First-principles data

orthorhombic Hf0.5Zr0.5O2 between TiN(111) electrodes, Hf atom (bonded to 1 H at 2.00 Å and 6 O at 2.06 to 2.48 Å; bonded to the added H; 2.7 Å into the orthorhombic Hf0.5Zr0.5O2 from the electrode's outer plane that the polarization points away from) at interstitial H (1.8 Å into the orthorhombic Hf0.5Zr0.5O2 from the electrode's outer plane that the polarization points away from) in a stack
functional: r²SCAN ΔSCF
remark: atoms' shifts narrowly missed their lab check; one small model of the interface; the stack's own moments are left out; a final state screened by an electron from the metal, up to 1 eV under the poorly screened one; the oxide's binding energies are probably too high
difference of the Hf 4f binding energy from that of gaseous HfF4 (the solid's counted from the Fermi level, and the gas's from the vacuum level): -8.85 eV

substitutional B at a top-layer Al site of the Al-terminated NiAl(100) surface
functional: rev-vdW-DF2
remark: this method missed its lab check on pure metals
segregation energy (from the like site 5.7 Å deep, negative if this site is favored): -1.09 eV

4H-silicon carbide [#186], Ge–O defect pair (Ge_Si–O_C), energetically preferred configuration in each charge state
functional: HSE06
remark: its two charges lie on unlike sites or axes; not checked against measurements
transition level above the valence band top at a hydrostatic volume change of -1.5% (+1/0): 2.210 eV
transition level above the valence band top at a hydrostatic volume change of +1.5% (+1/0): 2.148 eV
transition level above the valence band top at -2% biaxial strain in the (001) plane (+1/0): 1.998 eV
transition level above the valence band top at +2% biaxial strain in the (001) plane (+1/0): 2.139 eV
transition level above the valence band top at -1% strain under uniaxial stress along [100] in the most favourable orientation (+1/0): 2.023 eV
transition level above the valence band top at +1% strain under uniaxial stress along [100] in the most favourable orientation (+1/0): 2.117 eV

cubic yttria, Si atom occupying an Y lattice site, charge 0, spin 1/2, on the Y site with 6 O at a mean 2.28 Å, about C1 symmetry, nucleus: O with 4 Y at 2.25 to 2.30 Å, 4.2 Å from the atom with the most spin
functional: DD-PBE0 on HSE06 geometries
remark: this charge is never the stable one
isotropic ¹⁷O hyperfine coupling a: -8.41 MHz
axial ¹⁷O hyperfine coupling b (A∥ = a + 2b): -1.88 MHz
quadrupole coupling eQVzz/h of ¹⁷O: -0.82 MHz
net spin on the atom (in its Voronoi cell): 0.036 electrons

hafnia (HfO2) [#29], Ti atom occupying a Hf lattice site, charge -2, spin 1, about C1 symmetry, nucleus: Hf with 7 O at 2.06 to 2.22 Å, 3.45 Å from the atom with the most spin
functional: r²SCAN on HSE06 geometries
remark: hardly checked against measurements for such a metal; the electron may be partly the host's own; the isotropic part lacks core polarization
isotropic ¹⁷⁷Hf hyperfine coupling a: 3.59 MHz
axial ¹⁷⁷Hf hyperfine coupling b (A∥ = a + 2b): -0.18 MHz

splitting of SiClCH3* into CH3* + SiCl* on the mixed silicon/titanium-terminated Ti5Si3(0001) surface
functional: optB88-vdW//rev-vdW-DF2
remark: not checked against measurements; the program warned about an electronic state
reaction energy (each species adsorbed separately): -0.15 eV

zinc-blende GeSi [#216], Au atom occupying a Ge lattice site, ordered host, defect in charge state +1, excluding free-carrier scattering
functional: HSE06 (partly with r²SCAN force constants) + T-matrix and Boltzmann transport
remark: the same calculation in r2SCAN missed its lab check on dopants that give free carriers; rough, as its electronic state depends on the k-points; the real, disordered material conducts heat much less well; rough, as an atom is too loosely held to be harmonic; the force constants are rough
threshold defect concentration (lowering the lattice thermal conductivity at 300 K by 10%): 2.8e+17 cm⁻³
threshold defect concentration (lowering the lattice thermal conductivity at 300 K by 50%): 7.1e+18 cm⁻³

the gas-phase abstraction Ti(CH3)2Cp2 + CH3 → Ti(CH2)(CH3)Cp2 + CH4
functional: ωB97M-V//ωB97X-D3(BJ)
remark: this method missed its lab check on transition metals' reaction enthalpies
reaction enthalpy at 298 K: -34.1 kJ/mol
Gibbs energy of reaction at 100 °C and 1 bar: -33.7 kJ/mol
Gibbs energy of reaction at 200 °C and 1 bar: -33.4 kJ/mol
Gibbs energy of reaction at 300 °C and 1 bar: -33.1 kJ/mol
Gibbs energy of reaction at 400 °C and 1 bar: -32.6 kJ/mol